First-principles data

Within HSE12, a sheet of ReTe2 [P-1, No. 2] (2 ML) is found to have a calculated smallest direct gap of 1.585 eV.